First-principles data

| Formula | Symmetry | Case | Functional | Calculated energy gap [eV] | observed |
|---|---|---|---|---|---|
| ScPdCu3Ni | R3m, no. 160 | biaxially strained by +1.5% in the (0001) plane | MS0 | 0.0 | - |
| GaAl3BAs5 | R3m | - | r2SCANh | 1.0 | - |
| silver antimony disulfide | Pnma, no. 62 | at a pressure of 3 GPa | DFT-r2SCAN | 1.6 | AgSbS2 (phase not stated) at ambient pressure: band gap = 1.73 eV |
| SrLa2SnO6 | R3, no. 146 | biaxially strained by +1% in the (0001) plane | DFT-HSE06 | 5.0 | - |
| Zn4AlGaO7 | P63/mmc | -3% biaxial strain in the (0001) plane | DFT-HSE06 | 2.9 | - |
| CH4N2O | Pnma | - | DD-RSH-CAM | 9.4 | - |
| W2VTaS8 | Imm2, no. 44 | - | HSEsol | 0.0 | - |
| Ga4Al3SbAs6 | R3m, no. 160 | under +1.5% shear between [11-20] and [0001] | PBEsol+D3 | 0.0 | - |
| LaBiIn2O6 | P-6m2, no. 187 | - | DFT-HSE06 | 2.4 | - |
| Rh2CoRuAl4 | R-3m, no. 166 | - | DFT-HSE06 | 0.0 | - |
| Nb3W2Mo2 | R-3m, no. 166 | - | DFT-HSE06 | 0.0 | - |
| PbLi4P2 | Cmmm | - | HSE06+D3(BJ) | 0.0 | - |
| Cs2CoSeSF | Cm, no. 8 | ε_[11-20] = +2%, uniaxial | PBEsol+DMFT | 0.6 | - |
| HfTiZr4Ga4 | P4/m, no. 83 | - | DFT-HSE06 | 0.0 | - |
| CH4N2Se | Pmc21 | at 2 GPa | HSE06+D3 | 3.9 | - |
| TiRu6Si5 | Cmmm, no. 65 | ε_[010] = -0.5%, uniaxial | DFT-PBEsol | 0.0 | - |